Computed values

* a parallel bilayer of MgCl2 in AbC AbC stacking, sites lettered from the bottom, anions in capitals: optB86b-vdW (remark: not checked against measurements) interlayer spacing between the facing atomic planes 3.080 Å, interlayer shear mode of rigid layers 20.5 cm-1, interlayer breathing mode of rigid layers 43.9 cm-1
* one adsorbed B atom on an Rh(100) substrate: GGA-PBEsol (remark: not checked against measurements) adsorption energy from the free atom (negative if bound) -8.037 eV
* amorphous In-Ga-O with In:Ga = 2:1, In atom (bonded to 5 O at 2.03 to 2.18 Å), quenched structure 4, no defects: r2SCAN with semicore states (remark: such values missed their lab check, which had only other elements; a learned potential made the glass) quadrupole coupling C_Q of ¹¹⁵In -235 MHz
* α-quartz SiO2 (space group P3221), Cd on Si's site, charge +1, spin 3/2, about C1 symmetry, nucleus: Si with 4 O at 1.59 to 1.66 Å, 3.78 Å from the atom with the most spin: DD-PBE0 on HSE06 geometries (remark: a lower, rearranged state exists) net spin on the atom (in its Voronoi cell) -0.009 electrons
* Al2SbAs (space group P-4m2, No. 115), point defect Si_Al, ordered alloy: r2SCAN+rVV10 Bader charge of the Si atom (defect charge +1) 0.64 e
* fluorinated wurtzite ZnO(10-10) (F coverage 11.9 nm⁻²), surface O atom (bonded to 3 Zn, and to Ga of the adsorbate; 1.6 Å below the adsorbate-free surface's top heavy atom) beside reacted GaMe3 (split into C2H6Ga (on F and O) and CH3 (on Zn)), coverage = 0.75/nm2: PBEsol ΔSCF on r2SCAN+rVV10 geometries (remark: its lab check passed, but had no case like this; the surface is metastable, as it has a lower form; other products may be lower) core-level O 1s binding energy (from the vacuum level of the adsorbate-free surface, calibrated to one measured line) 537.49 eV, core-level O 1s binding-energy shift (relative to the substrate's own line) 0.30 eV
* atomic Al adsorbed on Al/Rh-terminated RhAl(110) precovered with 15.8 Al per nm², in-plane cell area 1.01 nm²: RPBE//rev-vdW-DF2 (remark: the same calculation in rev-vdW-DF2 missed its lab check on clean surfaces; the surface itself rearranges) formation energy (against Al(s)) 0.64 eV, change in adsorption energy from the clean surface (positive if weaker) 1.00 eV
* SiOCN (amorphous, 11 at% H, model formula Si40O40N18C10H14), reaction Si-N + HBr → Si-Br + H-N of one molecule with one Si-N bond, site-averaged over 3 representative bonds: r2SCAN+rVV10 (remark: this method missed its lab check on reaction energies; the glass is a bond-switching model; many such bonds gave no path; at some sites the attacked bond doesn't fully break) reaction energy (from the free gas and the empty glass, negative if favourable) 0.77 eV
* c-BN, point defect N_B, total magnetic moment 1 μB for q = -1 and 0 μB for q = -2, metastable configuration at q = -2: HISS (remark: such values missed their lab check) emission width at 0 K (hole capture at charge -2) 0.60 eV
* bare Pt(111), F atom (bonded to Pt of the surface; F-surface Pt 1.95 Å) of reacted ClF3 (split into ClF (on Pt) and 2 × F (on Pt)), coverage 0.94 per nm²: r2SCAN ΔSCF on r2SCAN+rVV10 geometries (remark: not checked against measurements; other products may be lower) core-level F 1s binding-energy shift (relative to F bonded to Cl in gaseous ClF3, a mean over 3 such atoms, after adding the adsorbate-free surface's work function) -6.02 eV, initial-state part of the F 1s shift (relative to F bonded to Cl in gaseous ClF3, a mean over 3 such atoms, after adding the adsorbate-free surface's work function) -2.52 eV, final-state (screening) part of the F 1s shift (relative to F bonded to Cl in gaseous ClF3, a mean over 3 such atoms, after adding the adsorbate-free surface's work function) -3.50 eV
* Hf0.75Zr0.25O2:Mg (Pca2₁, 3.12% cation-site substitution, 1.56% of O sites vacant for charge balance), zero pressure, one Hf23Zr8MgO63 SQS: r2SCAN+rVV10 effective coordination number of Mg 5.6, mean bond length of Mg 2.109 Å, effective coordination number of Hf 6.7, mean bond length of Hf 2.130 Å, effective coordination number of Zr 6.6, mean bond length of Zr 2.136 Å
* YF3(010) with an extra YF3 formula unit, reaction Y(hfac)2* + F* + Hhfac(g) → Y(hfac)3* + HF(g) at the added Y atom (originally bonded to 6 F), surface area of 1.66 nm² per cell: rev-vdW-DF2//r2SCAN+rVV10 (remark: not checked against measurements) reaction energy of the ligand's uptake -0.02 eV